Task: estimate the HSE06 result for K₂S₂O₆ (P321, no. 150).
Answer: theoretical minimum direct band gap 7.02 eV